DFT results

Calculations on FeTaTi2 (P4/mmm, #123) with PET-OMat-S (machine-learned potential) yield a bulk modulus B of 157 GPa.
Calculations on an O dopant on a N site (next to 3 In, 1 Sc and 2 Y) in InScYN3 (P2/m, #10) (1 in 12) with DFT-HSE06 yield a calculated widest band gap in the vicinity of the Fermi level of 2.048 eV and a calculated ε(lowest unoccupied) − ε(highest occupied) of 0.000 eV.
Calculations on TaCuRb2Se4 (Fddd, #70) with DFT-PBEsol yield a ΔEf of -0.93 eV/atom.
With DFT-r2SCAN, we obtain for Cd5ZnSe3Te3 (Pm, #6) a calculated electronic band gap of 0.64 eV.
With MACE-MPA-0+D3(BJ) (machine-learned potential), we obtain for the (100) face of Al3GaInP5 (Imm2, #44) (7.8 Å film) a surface energy per unit area of 0.98 J/m2.
With HSE06+D3(BJ), we obtain for a sheet of CrTa2S6 (C2/m, #12) (2 layers) a density of states within about 0.2 eV of the Fermi energy of 0.214 states/eV per atom, a spin polarization near the Fermi level of -47.17 % and a largest single-site spin moment (m_max) of 2.822 μB.
With DFT-PBEsol, we obtain for a Pb dopant on an In site in GaIn2P2Sb (I-4m2, #119) (1 in 10) an energy of substitution of 1.23 eV.
Calculations on a neutral Au-site vacancy in InAuBa2O4 (P4/mmm, #123) (32-atom cell) with DFT (LDA) (remark: doubtful: the moment doesn't fit the electron count, so bands are partly filled on this k-mesh) yield a total spin moment ms of the cell of 0.778 μB and a largest single-site spin moment (m_max) of 0.128 μB.
Calculations on a C dopant on a N site (5-fold site) in Mg3N2 (P63/mmc, #194) (1 in 28) with DFT-r2SCAN yield a cell length a of 3.463 Å, a unit-cell edge length c of 12.13 Å, a ⟨dNN⟩ (dopant site, 5-fold coordination) of 2.092 Å and an atomic volume change ΔΩ/Ω0 of 0.709 %.
Calculations on Ga8P3As2Sb3 (P3m1, #156) with BLYP yield a calculated ε(lowest unoccupied) − ε(highest occupied) of 0.000 eV.
Calculations on Bi2YLa (R-3m, #166) with DFT-r2SCAN yield a cell length a of 4.596 Å, a unit-cell edge length c of 22.45 Å, a density of 7.834 g/cm^3, an average nearest-neighbour interatomic distance of 3.220 Å and a shortest interatomic contact of 3.193 Å.
With HSEsol, we obtain for neutral antisite Ru on the Ga sublattice in Ga2RuY6 (P31m, #157) (27-atom cell) (remark: doubtful: the average over energy may be far from the value at the Fermi level itself, and can even change the other way) a density of states within about 0.4 eV of the Fermi energy of 0.736 states/eV per atom.
Calculations on the (001) face of Ag2Pd (I4/mmm, #139) (5.9 Å film) with DFT-HSE06 yield a work function of 4.12 eV.
Calculations on Al3InP3Sb (Pm, #6) with BLYP yield a calculated electronic band gap of 0.77 eV.
With HISS, we obtain for the (101) face of RhMo2V3 (P4/mmm, #123) (11.5 Å film) a work function of 3.58 eV.
Calculations on ZrTi4 (I4/m) with PET-MAD-S 1.6 (machine-learned potential) yield a second-order elastic constant C44 of 40.25 GPa, a polycrystalline Poisson's ratio ν (Hill average) of 0.404, an aggregate compressional wave velocity VP of 4.477 km s⁻¹, a shear sound speed (polycrystalline) of 1.796 km s⁻¹ and a Debye temperature from elastic constants of 227.4 K.
With DFT (LDA), we obtain for TaTe4I (P-1, #2) (remark: doubtful: it includes the strain energy of another functional's geometry) a ΔEf of -0.33 eV/atom.
With r2SCAN+rVV10, we obtain for GaCo2Nb2Sb (I-42d, #122) a ΔEf of -0.40 eV/atom.
With SCAN+rVV10, we obtain for HfNi6Ge4 (P-6m2, #187) a density of states within about 0.4 eV of the Fermi energy of 0.486 states/eV per atom.
Calculations on a Mn dopant on a Fe site (next to 8 Fe) in AlFe5 (C2/m, #12) (1 in 20) with DFT-r2SCAN yield a density of states within about 0.4 eV of the Fermi energy of 0.601 states/eV per atom, a spin polarization near the Fermi level of -37.18 %, a total spin moment ms of the cell of 51.26 μB and a largest single-site spin moment (m_max) of 3.207 μB.
With DFT-r2SCAN, we obtain for CdC2N2S2 (C2/c) a ΔEf of 0.02 eV/atom. Experimentally, CdC2N2S2 (phase not stated) has a formation enthalpy of 0.077 eV/atom (298 K).
With DFT-PBEsol, we obtain for Nb2TaGe6 (C222, #21) a density of states within about 0.4 eV of the Fermi energy of 0.342 states/eV per atom, a shear modulus (VRH average) of 117.8 GPa, a Hill Young's modulus EH of 284.3 GPa, a polycrystalline Poisson's ratio ν (Hill average) of 0.207, an aggregate compressional wave velocity VP of 5.840 km s⁻¹ and a shear sound speed (polycrystalline) of 3.551 km s⁻¹.
With DFT-PBEsol, we obtain for GdMn2Si2 (I4/mmm) an atomic volume of 15.3 Å^3/atom.
Calculations on the (100) surface of YRh2Zn2 (P4/mbm) (7.2 Å film) with HSE12 yield a calculated electronic band gap of 0.00 eV.